[hybrid DFT (HSE06)] MgMnBi2S4Cl2 (C2/m), neutral Cl interstitial, 30-atom cell (remark: not the ground state): calculated widest gap near the Fermi level = 1.276 eV, calculated gap between filled and empty levels = 0.206 eV, net spin moment of the cell = 14 μB, largest spin moment on one atom = 4.531 μB
[DFT (r2SCAN)] Zr8C4O3 (C2/m), neutral O vacancy (site 1 of 2), 30-atom cell: mean outward shift of the defect site's first shell of neighbours = 0.009 Å, largest shift of a host atom = 0.038 Å
[MACE-MPA-0 (machine-learned potential)] Zn3SiGe2P6 (C2): formation energy = -0.24 eV per atom
[hybrid DFT (HSE06)] Ti6Sn2O (P-3m1), (0001) surface, 18.9 Å film: density of states within about 0.2 eV of the Fermi level = 0.578 states/eV per atom
[PET-OMAD-S (machine-learned potential)] AlTi6As2 (P31m), neutral V_As center, pure-element reservoirs, 27-atom supercell: formation energy = 3.91 eV
[HISS] Al2Ni3Co2 (100) surface (C2/m), t_film = 3.7 Å (remark: doubtful: it includes the strain energy of another functional's geometry): surface energy = 1.85 J/m²
[optPBE-vdW] Ag3Co5 (P1): density of states within about 0.4 eV of the Fermi level = 1.118 states/eV per atom, spin polarisation near the Fermi level = -72.55 %, largest spin moment on one atom = 1.683 μB
[MS-B86bl] Pt5Mg2P2 (P4/mmm): calculated band gap = 0.00 eV